Computed values

cubic dysprosium oxide, Be replacing Dy (Be(Dy)), Wyckoff 8a site, 6-fold coordinated by O, mean neighbour distance 2.28 Å by DFT-r2SCAN (remark: this charge state isn't settled) → Q_Bader(Be), q = +3 1.76 e, Q_Bader(Be), q = +2 1.76 e, Q_Bader(Be), q = -1 1.75 e
clean Ta(110), surface Ta atom (bonded to 10 Ta, and to 2 Cl and Mo of the adsorbate; 0.1 Å above the adsorbate-free surface's top heavy atom; one of 2 alike) beside intact adsorbed MoCl5, 0.81 nm⁻² coverage by r²SCAN+rVV10 (remark: at best metastable, as a reacted form is lower) → d_min(Ta–Ta) 2.85 Å, d_max(Ta–Ta) 3.38 Å, length of the shortest tantalum–chlorine bond to the adsorbate 2.59 Å, longest surface–adsorbate Ta–Cl bond 2.60 Å, d(Ta–Mo_ads) 2.97 Å
amorphous indium-zinc oxide (1:5 In:Zn), Zn atom (bonded to 4 O; 3.93 Å from the defect) at an O vacancy holding two H (charge +2; as one H on metal and a hydroxyl; the missing O was bonded to 2 In and 2 Zn; nearest metals Zn at 1.9 Å, Zn at 1.9 Å, In at 2.6 Å, In at 2.9 Å and Zn at 3.3 Å) by DFT-r2SCAN (remark: not checked against measurements; a learned potential made the glass; without the cell's charged background, about 0.2 eV higher per unit of positive charge; with the core hole its sign may differ) → initial-state Zn 1s core-level shift (CLS) from the mean Zn binding energy in the defect-free film 0.02 eV, initial-state contribution to the Zn 1s binding energy shift, referenced to the same atom with no defect present -0.10 eV
CH₂C(C)CH₂(ads) → CH₂C(C)CH(ads) + H(ads) on Al/Cu-terminated η2-CuAl(001) in the b < c < a axis setting by optB88-vdW//rev-vdW-DF2 (remark: not checked against measurements) → energy of reaction with all species adsorbed separately 1.08 eV
magnesium oxide, N replacing O complexed with a Mg vacancy defect (N(O)–Vac(Mg)), charge 0, spin 1/2, about Cs symmetry, nucleus: O with 6 Mg at 1.96 to 2.16 Å, 3.24 Å from the atom with the most spin by PBEsol on HSE06 geometries (remark: this charge is never the stable one) → a_iso(¹⁷O) -3.36 MHz, ¹⁷O dipolar hyperfine coupling T (A∥ = a_iso + 2T) -2.35 MHz, ¹⁷O C_Q -0.49 MHz, spin density integrated over the atom's Voronoi cell 0.014 electrons
C54 TiSi₂ (131) twin boundary with Ni substituting for Si, 2.74 solute atoms per nm², with a the shortest axis and c the longest by PBEsol + Landauer transport (remark: the same calculation in r2SCAN missed its lab check on pure metals' clean boundaries; may not be converged) → additional specific resistance due to the solute 0.010 fΩ m², resistance–area product (RA) 1.93 fΩ m², 1 − T̄ (T̄ = mean electron transmission probability) 54.7 %, Landauer conductance per unit area 0.2825 ×10¹⁵ S/m²
dissociation of adsorbed Al(acac)(CH₃)₂ into adsorbed Al(acac)(CH₃) and CH₃ on Rh(100), acac: acetylacetonate by harmonic transition-state theory on r²SCAN+rVV10//rev-vdW-DF2 (remark: the same calculation in rev-vdW-DF2 missed its lab check on barriers) → log₁₀ of the forward rate constant k_f (s⁻¹) at 200 °C 12.6, log₁₀ of the forward rate constant k_f (s⁻¹) at 300 °C 12.5, log₁₀ of the forward rate constant k_f (s⁻¹) at 400 °C 12.5, log10 of the site-normalized backward rate constant in s⁻¹ at unit coverages, 300 °C 5.8, log10 γ at 300 °C, γ = reaction probability per gas-surface collision 0.0
α-cristobalite SiO2(101) with 4.9 single silanols per nm², band of the symmetric N-C stretch of CH3 bonded to N (one mode per cell) at the reacting site after the step O-H* + SiMe2(NMe2)2 → O-SiMe2(NMe2)* + HNMe2, 1.6 nm² cell by DFT-PBEsol (remark: such values missed their lab check in r2SCAN+rVV10; the product may have lower forms) → harmonic frequency 936 1/cm
0.25 ML O(hcp)/Ru(0001)-(2×2), surface Ru atom (bonded to 9 Ru, and to N of the adsorbate; 1.2 Å below the adsorbate-free surface's top heavy atom) beside intact adsorbed MeNH2, 0.99 nm⁻² coverage by r²SCAN on r²SCAN+rVV10 geometries → net Bader charge of the ruthenium atom in the ground state 0.14 e, Q_Bader of Ru (final state, incl. core-hole charge) -0.16 e
the aqueous oxidation of the Si-Ge bond of Si(OH)3-Ge(GeH3)3 (a cluster model of SiGe) by HO2⁻, 3 further explicit waters, etchant at 1 mol/L, multistep oxidation by PBE0-D3(BJ)/SMD//B3LYP-D4 (remark: this method missed its lab check; the change with temperature is unreliable; a structure keeps a stray imaginary mode; ωB97M-V's barriers for Ge and SiGe are far above those from measured etch rates) → lg(k/s⁻¹) per bond from Eyring theory at 80 °C and c(etchant) = 1 mol/L 6.8
heavily carbon-doped InN (P63mc, 6.25% of the indium replaced, 2.0×10²¹ dopant atoms/cm³), q = 0 dopants in a periodic supercell, undoped-host r2SCAN lattice parameters, site symmetry C_s, scalar-relativistic by LAK on r²SCAN geometries (remark: not checked against measurements; the host is distorted throughout the cell) → valence-band shift ΔE_v relative to the undoped crystal, aligned at the host cores 0.004 eV, unfolded spectral weight of the valence band maximum 57 %, C character at the top of the valence band 0.1 %, CBM energy of the doped crystal relative to the pristine CBM, after alignment at the host cores -0.122 eV, conduction-band-edge spectral weight after doping 80 %, C share of the CB edge 0.9 %
Ruddlesden-Popper Sr4Ti3O10 with 1 Pb for Sr in 2 formula units, stress-free, space group P1 by r²SCAN+rVV10 (remark: not checked against measurements) → Pb effective coordination number 7.2, maximum Pb displacement from the ideal position 0.19 Å, mean bond distance around Ti 1.951 Å, minimum bond length around Ti 1.874 Å, Ti effective coordination number 6, maximum Ti displacement from the ideal position 0.05 Å
amorphous HfO2 between TiN(111) electrodes with 5.2 more O per nm², O atom (bonded to 3 Hf at 2.03 to 2.11 Å; 3.6 Å into the amorphous HfO2 from the electrode's outer plane) in a stack by DFT-r2SCAN (remark: one small model of the interface; the stack has a lower, rebuilt form) → ground-state net Bader charge on the oxygen atom -1.35 e, screening charge (electrons gained) on the core-hole atom in bands within roughly 1 eV of E_F 0.00
reconstructed bare β-Si₃N₄(0001), one impact of a neutral 35 eV Ar atom, normal incidence, aimed 0.1 Å from the highest atom (N), path passing 0.10 Å from N at the top and 1.47 Å from Si 0.6 Å below the top, slab at 0 K, depth below the host's highest atom (negative above) by r²SCAN molecular dynamics (remark: one trajectory, not a mean) → instantaneous slab kinetic energy (t = 296.4 fs) 3.95 eV
gas-phase adduct of BBr₃ with HN(CH₃)₂ preceding protonolysis to BBr₂N(CH₃)₂ and HBr, total electron spin 0 by ωB97X-D3(BJ) → S − ΣS(free reactants) at 298 K, 1 bar -176.4 J/(mol K), Hirshfeld group charge Q of the atoms originating from the first reactant -0.40 e
layered hexagonal AlN co-doped with 8.33 cat% Ga and 8.33 cat% Lu, held flat, 0 GPa, Al₄₀Ga₄Lu₄N₄₈ quasirandom supercell, single configuration by r²SCAN+rVV10 → effective coordination number of nitrogen 4.5, mean bond length around N 1.969 Å
CH₃CHCH₂* → CH₂CHCH₂* + H* on Al/Co-terminated CoAl(110) with 6.6 preadsorbed AlCl per nm², simulation cell of 0.91 nm² in the surface plane by r²SCAN+rVV10//rev-vdW-DF2 (remark: the same calculation in rev-vdW-DF2 missed its lab check on clean surfaces' barriers; the layer rearranges into a higher form than its reference, and a lower one may exist; the slab's lower magnetic state isn't used) → E_TS − E_IS, with the adsorbed reactant as initial state 1.31 eV, transition-state energy referenced to the vapour-phase reactant 0.61 eV, coverage-induced shift of the transition-state energy from its clean-surface value, both relative to the gas phase 1.74 eV
lone Pt adatom at a square-microfaceted A step on Zr(0001) by RPBE (remark: the same calculation in r2SCAN+rVV10 missed its lab check on barriers; the program warned about an electronic state; the slab's magnetism may be an artefact) → diffusion barrier for hops on the terrace above the step 0.324 eV, diffusion barrier for hopping along the lower step edge 0.528 eV, downhill hopping barrier across the step, from the upper edge 1.078 eV, Ehrlich–Schwöbel barrier via hopping (saddle-point energy at the step minus that on the terrace) 0.875 eV, step-down diffusion barrier via atomic exchange, relative to the upper-edge site 0.502 eV, Ehrlich–Schwöbel barrier via atomic exchange (saddle-point energy at the step minus that on the terrace) 0.299 eV
SiCl4 adsorbed on Si-terminated IrSi(011) (axes b < a < c) precovered with 3.8 PF3 per nm², simulation cell of 1.57 nm² in the surface plane by r²SCAN+rVV10//rev-vdW-DF2 (remark: the same calculation in rev-vdW-DF2 missed its lab check on clean surfaces) → ΔE_ads (negative for stable adsorption) -0.50 eV, weakening of adsorption relative to the clean surface (positive if weaker) 0.03 eV
the reaction Ir(CH2CHCH2)3* → Ir(CH2CHCH2)2(CH2CHCH)* + H* on Ir(111) precovered with 3.7 NH per nm², 1.61 nm² cell by harmonic transition-state theory on optB88-vdW//rev-vdW-DF2 (remark: the same calculation in rev-vdW-DF2 missed its lab check on clean surfaces' barriers; counts from the reactant's rearranged layer; the top may be too high, as its layer is in a higher form than the reactant's; the search may have missed a lower arrangement of the layer; the barrier may be far too high, as the top wasn't joined to the reactant; the barrier may be too low, as DFT didn't follow the whole path; any barrier to entering the layer is left out; no saddle, as the path falls straight to the products; may be too fast, as any rise to the separated fragments isn't counted) → log10(s_r) at 300 °C, with s_r the reactive sticking coefficient without blocking by the layer -4.3
hydroxyl-covered (0001) face of alpha-Al₂O₃ bearing 15.3 bridged OH groups per square nanometre, C atom (in C2H5Ga; bonded to 3 H and C) of the adsorbed product of the step O-H* + O-GaEt2* → (O)2GaEt* + C2H6 (earlier: GaEt3 binds at O-H and loses Et as C2H6), 0.73 nm⁻² coverage by HSE06 ΔSCF on r²SCAN+rVV10 geometries (remark: its lab check passed, but had no case like this; the product may have lower forms) → C 1s binding energy (referenced to the vacuum level of the adsorbate-free surface, calibrated to one measured line) 289.48 eV
amorphous 2:3:1 indium-gallium-zinc oxide, Ga atom (bonded to 5 O at 1.82 to 2.23 Å), quenched structure 6, no defects by LAK on r²SCAN geometries (remark: such values missed their lab check; a learned potential made the glass) → nuclear quadrupole coupling constant C_Q of ⁷¹Ga 17.2 MHz
bixbyite yttrium oxide, Al replacing Y complexed with F replacing O (Al(Y)–F(O)), charge -1, on the Y site with 6 O at 2.25 to 2.33 Å, atom: Y with 5 O at 2.18 to 2.32 Å and 1 F at 2.28 Å, 2.3 Å from the defect by DFT-r2SCAN → net Bader charge on Y in the ground state 2.22 e
perovskite (BaTiO₃)_8 containing 4 Ba-site La and 4 Ti-site Al, one SQS realization, cell and ions fully relaxed at 0 GPa, Cc, axes a_pc ≤ b_pc ≤ c_pc by DFT-PBEsol (remark: not checked against measurements) → a 3.878 Å, b lattice parameter 3.878 Å, length of lattice vector c 3.886 Å, V_cell/Z 58.43 Å^3, average bond angle at the anions bridging octahedra 174.8 degrees
amorphous Ga-Zn oxide (Ga:Zn = 5:1), O atom (bonded to 3 Ga; 3.25 Å from the defect) at interstitial H (charge -1; as a hydroxyl; nearest metals Zn at 2.3 Å, Ga at 2.3 Å, Ga at 2.4 Å, Ga at 2.7 Å and Ga at 3.0 Å) by DFT-r2SCAN (remark: such values missed their lab check; a learned potential made the glass; metals trap two of the electrons; includes a lasting rearrangement of the glass) → ¹⁷O quadrupolar coupling constant C_Q 5.37 MHz, electric-field-gradient (EFG) asymmetry η 0.34
gaseous LuF, name: lutetium monofluoride by binary-encounter-Bethe (BEB) theory on G0W0 levels//ωB97X-D3(BJ) (remark: not checked against measurements) → ⟨σ_ion v⟩ for Maxwellian electrons at kT_e = 2 eV 1.1e-15 m³/s, ⟨σ_ion v⟩ for Maxwellian electrons at kT_e = 3 eV 5e-15 m³/s, ⟨σ_ion v⟩ for Maxwellian electrons at kT_e = 5 eV 1.9e-14 m³/s, ⟨σ_ion v⟩ for Maxwellian electrons at kT_e = 10 eV 6.2e-14 m³/s
gaseous Zr(NCO)(NMe2)3⁺, doublet, cation of: tris(dimethylamido)(isocyanato)zirconium by ωB97X-D3(BJ) → Zr Hirshfeld charge 0.80 e, Hirshfeld charge on the isocyanato ligand -0.25 e, lowest net charge (Hirshfeld) on an individual dimethylamide ligand 0.01 e, highest Hirshfeld charge on an NMe2 ligand 0.40 e, Zr Hirshfeld spin population -0.02, isocyanato ligand Hirshfeld spin population 0.00
rhombohedral LaAlO3 [R-3c], Fe on Al's site, net spin 3 μB at charge +2 and 2 μB at charge +1 by DD-r²SCAN (remark: the spin is unsure; a lower electronic state was found; such barriers missed their lab check, and real ones can be far lower) → classical hole capture barrier at charge +1 from the configuration coordinate diagram 0.12 eV, nonradiative hole capture barrier in the Marcus approximation, charge state +1 before capture 0.10 eV
hydroxylated hexagonal La₂O₃(0001) (10.0 OH/nm²), C atom (in C3H7AlO; bonded to 3 H and C; one of 2 alike) of the adsorbed product of the step O-H* + O-AlMe(OiPr)* → (O)2Al(OiPr)* + CH4 (earlier: AlMe2(OiPr) monomer binds at O-H and loses Me as CH4), 0.83 nm⁻² coverage by r²SCAN+rVV10 (remark: one of several forms of this termination; the surface is metastable, as it has a lower form; the product may have lower forms) → smallest bonded C–H distance 1.09 Å, d_max(C–H) 1.10 Å, r(C-C) 1.52 Å, vertical distance above the highest heavy atom of the adsorbate-free surface 3.0 Å
rhombohedral bismuth selenide, Cr at an interstitial site (Crᵢ), using elemental reference phases for the atomic chemical potentials by rev-vdW-DF2 with HSE06 band edges (remark: a lower state may be missing; not checked against measurements) → defect formation energy with E_F halfway between the VBM and CBM 0.02 eV, stable charge state q at midgap E_F 3 e
solid W(C9H14Si)2 (C9H14Si has SMILES C[Si](C)(C)c1ccccc1), P212121 molecular solid, Z(prim) = 4, packing assumed isostructural with the Cr analogue (hypothetical) by rev-vdW-DF2 → ⟨W–C⟩ 2.290 Å, smallest intermolecular C–H separation 2.56 Å, smallest intermolecular C–C separation 3.38 Å, smallest intermolecular H–H separation 2.28 Å
niobium trialuminide [I4/mmm], D0_22, uniaxial-strain loading perpendicular to (110), no lateral relaxation by DFT-r2SCAN → σ_true at 18% tensile strain 27.6 GPa, σ_true at 21% tensile strain 28.3 GPa, σ_true at 24% tensile strain 28.3 GPa, σ_true at 27% tensile strain 27.7 GPa